formula & symmetry & case & theory & result \\
\hline
Cu$_4$ZnAl$_3$ & Pmma & In$_{Al}$ center (site 1 of 3), 1 of 12 replaced & r2SCAN & unit cell dimension a 8.474 Å; b-axis lattice constant 5.538 Å; cell length c 4.454 Å; average bond length at the dopant site (12 nearest neighbors) 2.722 Å; atomic volume change ΔΩ/Ω$_0$ 2.010 % \\
AcCuOS & P4/nmm & - & HSE06 & unit cell dimension a 4.086 Å; cell length c 8.713 Å; density 7.730 g cm⁻³; mean nearest-neighbour (NN) spacing 2.436 Å; mean S–neighbor distance (4 nearest neighbors) 2.437 Å \\
Cs$_2$NaTlF$_6$ & Fm$\bar{3}$m & Au$_{Tl}$ center, 1 of 4 replaced & r2SCAN & unit cell dimension a 8.969 Å; average bond length at the dopant site (6 nearest neighbors) 2.132 Å; atomic volume change ΔΩ/Ω$_0$ -0.781 % \\
C14 TaCo$_2$ & P6$_3$/mmc & Mo$_{Ta}$ center, 1 of 12 replaced & r2SCAN & unit cell dimension a 4.777 Å; cell length c 7.774 Å; average bond length at the dopant site (16 nearest neighbors) 2.812 Å; atomic volume change ΔΩ/Ω$_0$ -0.183 % \\